Within LDA, Ba2Ga2Al2Se7S (Cm) is found to have a CBM effective mass of 0.34 m₀.

K2Sn2TeSe5 (P1, no. 1) was studied in PBEsol (remark: doubtful: it relaxed to a cell whose proportions differ from the given one's by over 8%), where its CBM effective mass equals 0.49 m₀.

LiLa2TaS4O2 (P1, no. 1) was studied in r2SCAN, where its CBM effective mass equals 0.95 m₀.

Ba2CaSrNb2O9 (P-3m1, no. 164) was studied in HSE06, where its CBM effective mass equals 0.87 m₀.

Rb3PTe4 (I-43m, no. 217) was studied in PBEsol, where its CBM effective mass equals 0.54 m₀.

Within r²SCAN+rVV10+SOC, CsSr2F5 (I4/mmm, no. 139) is found to have a CBM effective mass of 0.53 m₀.

Within SG4, CdSiCl6 (R-3) is found to have a CBM effective mass of 0.47 m₀.

BeZn3Te3S (Cm, no. 8) was studied in r2SCAN (remark: doubtful), where its CBM effective mass equals 0.20 m₀.

Within LDA, CaBiAsO6 (P312) is found to have a CBM effective mass of 0.41 m₀.

Pb2TiSe2S2 (Fmm2, no. 42) was studied in r2SCAN, where its CBM effective mass equals 0.32 m₀.

MgAg2GeSe4 (I-4, no. 82) was studied in vdW-DF3-opt1, where its CBM effective mass equals 0.07 m₀.

Tl2NbIO6 (R3m) was studied in BEEF-vdW (remark: doubtful), where its CBM effective mass equals 2.50 m₀.

KLiTa2O6 (Pmm2, no. 25) was studied in TASK, where its CBM effective mass equals 0.51 m₀.

Within r²SCAN+rVV10, La2AlInO6 (P21/c) is found to have a CBM effective mass of 0.64 m₀.

Hf2Te2SeS7 (P1, no. 1) was studied in rVV10 (remark: doubtful), where its CBM effective mass equals 0.19 m₀.

Ba2Ag2Cd2S5 (C2/m, no. 12) was studied in r²SCAN+D4, where its CBM effective mass equals 0.26 m₀.